First-principles data

formula & symmetry & case & theory & remark & result \\
\hline
CH$_3$OH(ads) → CH$_3$(ads) + OH(ads) on Ru(10-15) at a p-cymene precoverage of 0.6 nm⁻² & - & 1.69 nm² cell, cymene: p-cymene & RPBE//rev-vdW-DF2 & the search may have missed a lower arrangement of the layer & activation energy from the adsorbed reactant 1.54 eV; reverse barrier height, E$_b$,rev, from products at infinite separation on the surface 2.73 eV; transition-state energy referenced to the vapor-phase reactant 1.24 eV \\
the reaction AlH2(EtCp)* → AlH(EtCp)* + H* on Al-terminated Ni2Al3(10-11) & - & - & harmonic transition-state theory on r2SCAN+rVV10//rev-vdW-DF2 & the same calculation in rev-vdW-DF2 missed its lab check on barriers & log10 of the reverse rate coefficient in s⁻¹ per surface site at 300 °C, for unit coverages of the reacting species 10.2; log10 of the reaction probability per gas-surface collision at 300 °C 0.0 \\
c-boron nitride & - & hydrogen interstitial paired with substitutional carbon on the nitrogen site (H$_{\mathrm{i}}$–C$_{\mathrm{N}}$), charge -1, spin 1/2, about Cs symmetry, nucleus: N with 4 B at 1.54 to 1.58 Å, 3.65 Å from the atom with the most spin & hybrid DFT (HSE06) & this charge is never the stable one & isotropic part of the nitrogen-14 hyperfine tensor 18.1 MHz; ¹⁴N dipolar HFCC A$_{dip}$ (A∥ = A$_{iso}$ + 2A_dip) 0.63 MHz; quadrupolar coupling constant C$_Q$ for nitrogen-14 -0.44 MHz; asymmetry parameter η 0.05; spin-up minus spin-down electron count in the atom's Voronoi cell 0.016 electrons; s-projected spin magnetization within the atom's PAW sphere 0.005 electrons \\
Al(C$_2$H$_5$)$_2$I adsorbed on Al-terminated γ-TiAl(110) & - & - & detailed balance with unit sticking on r2SCAN+rVV10//rev-vdW-DF2 & the same calculation in rev-vdW-DF2 missed its lab check on binding energies; some starts fell apart, so it may be short-lived; the slab's lower magnetic state isn't used & log10 of the thermal desorption rate constant k$_{des}$ in s⁻¹ at 200 °C 1.3 \\
gaseous In(CH3)I2 & - & - & ωB97X-D3(BJ) & - & dipole moment 2.74 D \\
monoclinic HfO2 & P21/c & Zr on Hf's site next to a vacancy of O, charge +1, spin 1/2, on the O site with 3 Hf at a mean 2.08 Å, about C1 symmetry, nucleus: Hf with 7 O at 2.05 to 2.25 Å, 3.4 Å from the atom with the most spin & r2SCAN on HSE06 geometries & - & spin-up minus spin-down electron count in the atom's Voronoi cell 0.005 electrons \\
reaction Mo(PhEt)2* → Mo(PhEt)* + PhEt* on Mo(111) & - & PhEt: ethylbenzene & harmonic transition-state theory on optB88-vdW//rev-vdW-DF2 & the same calculation in rev-vdW-DF2 missed its lab check on barriers; an adsorbate's ring lies on the surface, and has nearly left its metal & 200 °C forward rate constant, log10(k/s⁻¹) 11.5; 300 °C forward rate constant, log10(k/s⁻¹) 11.7; 400 °C forward rate constant, log10(k/s⁻¹) 11.9 \\
a-In-Ga-O (cation ratio In:Ga = 3:1) & - & Ga atom (bonded to 5 O at 1.86 to 2.03 Å), melt-quench model no. 7, without defects & DFT (r2SCAN) & such values missed their lab check; a learned potential made the glass & ⁷¹Ga quadrupolar coupling constant C_Q 24.1 MHz; electric field gradient asymmetry parameter 0.56 \\
vapor-phase ligand metathesis of RhCl3 with BBr3 giving RhBrCl2 and BBr2Cl & - & - & transition-state theory with Eckart tunneling on ωB97M-V//ωB97X-D3(BJ) & not checked against measurements; in ωB97M-V at 300 °C it's limited by collisions, so only an upper bound; a ground state's spin is unsure; a lower saddle may exist; overstated, as the saddle lies below the reactants & log10 rate constant (cm3 molecule-1 s-1, 100 °C, high-P limit) -9.7; log10 rate constant (cm3 molecule-1 s-1, 200 °C, high-P limit) -9.6; log10 rate constant (cm3 molecule-1 s-1, 300 °C, high-P limit) -9.6; log10 rate constant (cm3 molecule-1 s-1, 400 °C, high-P limit) -9.6 \\
Ru(0001)/a-SiO$_2$/Ru(0001) MIM structure with 1.1 added oxygen atoms per nm² & - & O atom (bonded to 1 Nb at 1.98 Å and 3 Ru at 2.14 to 2.20 Å; bonded to the added Nb; 1.5 Å outside the electrode's outer plane) at Nb on Si's site (2.5 Å into the amorphous SiO2 from the electrode's outer plane) in a stack & LAK ΔSCF on r2SCAN geometries & atoms' shifts narrowly missed their lab check; one small model of the interface; the shift's zero is unsure by a few tenths of an eV & O 1s BE shift (reference: mean peak position in defect-free amorphous SiO$_2$, 3–5.5 Å from the metal) -2.09 eV \\
shorted MIM structure with iridium-terminated IrAl(001) plates and a (001)-oriented P4mm KNbO$_3$ insulator & - & 16 cation planes thick, ending in NbO$_2$ below and KO above, CsCl-type IrAl strained to fit the film, abrupt single-domain model, polarized toward the top interface & LDA on r2SCAN+rVV10 geometries & the same calculation in HSE06 missed its lab check; the electrode is strained by up to 6.1%; sensitive to the k-mesh; carriers spilled into the film in r2SCAN+rVV10, so barriers and fields reflect a pinned band edge, not the interface & Φ$_n$ (P pointing away from the interface) 0.02 eV; electron Schottky barrier height with polarization pointing toward the interface -0.33 eV; p-type Schottky barrier with polarisation pointing away from the interface 1.50 eV; hole injection barrier at the electrode to which the polarization points 1.86 eV \\
Ge–Ge bond scission by HF$_2$⁻ in water for the germanium model cluster Ge(GeH$_3$)(OH)F–GeH$_3$ & - & with 3 extra explicit water molecules and 1 M etchant, via an associative route & ωB97M-V/SMD//B3LYP-D4 & this method missed its lab check & E$_{el}$(reactant complex) − E$_{el}$(separated reactants) -38.3 kJ mol⁻¹; electronic energy of INT1 (adduct) relative to the isolated reactants -48.0 kJ mol⁻¹; INT2 electronic energy relative to infinitely separated reactants (bond broken, new substituent on the central atom) 55.9 kJ mol⁻¹; electronic energy change from the separated reactants to transition state 3 (hydrogen transfer) 67.8 kJ mol⁻¹; product complex (PC) electronic energy relative to infinitely separated reactants -68.8 kJ mol⁻¹ \\
tetragonal SrTiO$_3$(001) surface with TiO$_2$ termination, bare to begin with, plus 14.9 adsorbed HCl per nm² & - & surface unit cell of 1.21 nm² & r2SCAN+rVV10 & a rebuilt layer, which a real surface needn't reach & ⟨q$_{Bader}$⟩, added Cl, CN_Ti = 1 -0.62 e; d(Cl-Ti), mean for added Cl bonded to 1 Ti 2.355 Å \\
gaseous PEt & - & name: ethylphosphorus & binary-encounter-Bethe (BEB) theory on G0W0 levels//ωB97X-D3(BJ) & not checked against measurements & electron collisional ionisation rate coefficient in a Maxwellian plasma with kT_e = 2 eV 4e-16 m³/s; electron collisional ionisation rate coefficient in a Maxwellian plasma with kT_e = 3 eV 2.8e-15 m³/s; electron collisional ionisation rate coefficient in a Maxwellian plasma with kT_e = 5 eV 1.6e-14 m³/s; electron collisional ionisation rate coefficient in a Maxwellian plasma with kT_e = 10 eV 7.8e-14 m³/s \\
monoclinic gallia & - & substitutional hafnium on the gallium site paired with substitutional beryllium on the gallium site (Hf$_{\mathrm{Ga}}$–Be$_{\mathrm{Ga}}$), charge 0, on the Ga site with 6 O at 1.94 to 2.08 Å and the Ga site with 4 O at 1.84 to 1.87 Å, atom: Hf with 6 O at 1.97 to 2.25 Å, part of the defect & DFT (r2SCAN) & - & net Bader charge on Hf in the ground state 2.63 e \\
reaction Al(C2H5)2(acac)* → Al(C2H5)(acac)* + C2H5* on Al-terminated NiAl(100) & - & acac: acetylacetonate & optB88-vdW//rev-vdW-DF2 & the same calculation in rev-vdW-DF2 missed its lab check & activation energy from the adsorbed reactant 0.34 eV; transition-state energy referenced to the vapor-phase reactant -3.02 eV \\
AlFI adsorbate on D0₂₃-type ZrAl$_3$(110), Al termination & - & - & rev-vdW-DF2 & this method missed its lab check & E$_f$ (vs. Al(s), HF(g), HI(g), H$_2$(g)) -3.66 eV \\
germanium (100)-(2×1) surface, dimer dangling bonds each saturated by one H & - & reaction Ge-H* + ZrCl4 → Ge-Cl* + ZrHCl3 (ligand's swap with surface hydrogen), surface cell area 1.28 nm² & RPBE//r2SCAN+rVV10 & not checked against measurements & E$_a$ (relative to the adsorbed state) 0.96 eV; energy of the transition state above the separated reactants 1.46 eV; energy barrier of the reverse surface reaction, from adsorbed products 0.04 eV; overall activation energy, largest rise from any state to a later one, with desorption included 1.46 eV \\
a-In–Ga–Zn–O with cation ratio In:Ga:Zn = 3:1:1 & - & O atom (bonded to 3 In and 1 Zn at 1.97 to 2.26 Å), melt-quench model no. 5, without defects & HSE06 on r2SCAN geometries & such values missed their lab check; a learned potential made the glass; the sign means little, as η is near 1 & ¹⁷O quadrupole coupling constant (C_Q) -1.49 MHz \\
an extra Ir atom in amorphous Ta3N5 & - & Fermi level at mid-gap & r2SCAN+rVV10 on r2SCAN geometries & not checked against measurements; a learned potential made the glass & ground-state charge state 3 e \\
TS for inward diffusion of O at Si-terminated PtSi(011) & - & b < a < c setting, 1.3 O/nm², between the most stable site within 2.37 Å of the surface and that 2.37–4.73 Å deep & rev-vdW-DF2 & - & ν$_⊥$(O) (lower of two modes perpendicular to the path, fixed host) 353 cm^-1; vibrational wavenumber of O in the frozen host (upper of two modes normal to the path) 652 cm^-1 \\
a-In–Ga–Zn–O with cation ratio In:Ga:Zn = 2:1:3 & - & O atom (bonded to 1 In, 1 Ga and 2 Zn; 3.22 Å from the defect) at an O vacancy holding one H (charge -1; as H on metal; the missing O was bonded to 2 In, 1 Ga and 1 Zn; nearest metals In at 2.0 Å, In at 2.2 Å, Zn at 2.5 Å, Ga at 3.0 Å and Zn at 3.1 Å) & DFT (r2SCAN) & not checked against measurements; a learned potential made the glass; metals trap two of the electrons, and in HSE06 such forms are almost never as stable as charge +1; without the cell's charged background, about 0.2 eV higher per unit of positive charge; with the core hole its sign may differ & O 1s BE shift (initial state only) vs. mean O BE of the defect-free film 0.36 eV; initial-state chemical shift of the O 1s XPS binding energy from the same atom's defect-free value 0.12 eV \\
second intermediate in the aqueous cleavage of the Si-N bond of SiF3-N(SiH3)2 (a cluster model of silicon nitride) by water (helped by acetic acid) & - & 3 further explicit waters, etchant at 1 mol/L, associative path; at this point: adduct & B3LYP-D4/C-PCM & - & internuclear distance of the scissile Si–N bond to the leaving group 1.741 Å; length of the new Si-O bond 1.674 Å; angle between the newly bound group and the leaving group at the reaction center 123 deg \\
reaction Ni(acac)2(g) + 3 O2(g) → Ni(s) + 10 CO(g) + 7 H2(g) & - & acac: acetylacetonate & RPBE//rev-vdW-DF2 & this method missed its lab check, putting depositions too far uphill & electronic energy of reaction 0.17 eV; reaction free energy at 200 °C with each gas at 1 bar -10.67 eV; reaction free energy at 300 °C with each gas at 1 bar -12.53 eV; reaction free energy at 400 °C with each gas at 1 bar -14.39 eV \\
amorphous In-Zn oxide (In:Zn = 1:3) & - & O atom (neighbours Zn at 1.95 Å (which has 4 O), Zn at 1.97 Å (4 O), Zn at 2.14 Å (4 O), In at 2.19 Å (5 O); 2.58 Å from the defect) at interstitial H (charge -1; as H on metal; nearest metals Zn at 1.7 Å, Zn at 1.8 Å, Zn at 2.4 Å, Zn at 3.0 Å and Zn at 3.3 Å) & DFT (r2SCAN) & such values missed their lab check; a learned potential made the glass; it may ionize in a larger cell; usually not the lowest form at this charge & ¹⁷O quadrupole coupling constant (C_Q) 2.50 MHz; electric field gradient asymmetry parameter 0.35 \\
the reaction Al(CH3)3Cl* + Rh(PF3)2* → Rh(CH3)(PF3)2* + Al(CH3)2Cl* on Rh(100) & - & - & harmonic transition-state theory on RPBE//rev-vdW-DF2 & a bond is so stretched that an adsorbate may be little more than its pieces; only an estimate, as no saddle converged & log10 of the reverse rate coefficient in s⁻¹ per surface site at 300 °C, for unit coverages of the reacting species -1.4 \\
alpha-Al2O3 & R-3c & Y on Al's site next to a vacancy of O, charge +1, spin 1/2, about C1 symmetry, nucleus: Al with 5 O at 1.82 to 1.95 Å, with the most spin & hybrid DFT (HSE06) & the isotropic part lacks core polarization & a$_{iso}$(²⁷Al) 178 MHz; b(²⁷Al) = (A$_∥$ − A$_{iso}$)/2 16.2 MHz \\
CuAu-I ordered InGaAs2 & P-4m2 & S on As's site next to interstitial H, an ordered alloy, in its lowest form at each charge & DD-r2SCAN & not checked against measurements & lowest eigenvalue of the elastic dipole tensor in charge state 0 (positive for lattice expansion) 0.1 eV; median of the three elastic dipole tensor eigenvalues for the defect with charge 0 (positive when the crystal tends to expand) 0.2 eV; highest principal component of the elastic dipole tensor, P$_{max}$ (charge state 0, positive for expansion of the host) 5.5 eV \\
vacuum-separated ZrO$_2$ (010) slab containing 6 cation planes and constructed from the non-centrosymmetric orthorhombic structure (space group Pca2_1) & - & polar axis c, 2×1 cell, bare, doped with 2 N for O and 1 O vacancy per 54 Å² cell, dopants in the middle layers & r2SCAN+rVV10 & not checked against measurements; the k-mesh can miss a band edge & VBM depth below the mean vacuum level of the two faces 7.91 eV; electron affinity averaged over both surfaces 4.28 eV; calculated VBM–CBM gap (counting any surface states) 3.62 eV \\
As-substituted SnO$_2$ (P42/mnm, 2.08% of the Sn sublattice, dopant concentration 5.7×10²⁰ cm⁻³) & - & periodic charge-neutral doping, pristine r2SCAN lattice constants, SOC not included & DFT (r2SCAN) & the same calculation in HSE06 missed its lab check & E$_F$ − E$_{VBM}$ 2.466 eV; blue shift of the absorption edge 0.808 eV; electron conductivity effective mass 0.360 m_e; unscreened free-carrier plasma energy 1.48 eV \\
a-Ga-Zn-O (cation ratio Ga:Zn = 5:1) & - & Zn atom (bonded to 4 O; to 5 O without the defect; 2.23 Å from the defect) at an O vacancy holding one H (charge -1; as H on metal; the missing O was bonded to 2 Ga and 2 Zn; nearest metals Zn at 1.6 Å, Ga at 1.8 Å, Ga at 2.1 Å, Zn at 2.2 Å and Ga at 3.2 Å) & DFT (r2SCAN) & not checked against measurements; a learned potential made the glass; metals trap two of the electrons; without the cell's charged background, about 0.2 eV higher per unit of positive charge; with the core hole its sign may differ & Zn 1s BE shift (initial state only) vs. mean Zn BE of the defect-free film 0.13 eV; initial-state chemical shift of the Zn 1s XPS binding energy from the same atom's defect-free value 0.17 eV \\
ligand-exchange reaction Si(CH$_3$)$_3$(N(CH$_3$)$_2$) + SiCl(CH$_3$)$_3$ → SiCl(CH$_3$)$_2$(N(CH$_3$)$_2$) + Si(CH$_3$)$_4$ in the gas phase & - & - & PBE0-D3(BJ)//ωB97X-D3(BJ) & not checked against measurements & ΔH$_{TS}$ (298 K, singlet, step 2 of 2, vs. separated reactants) 195.8 kJ mol⁻¹ \\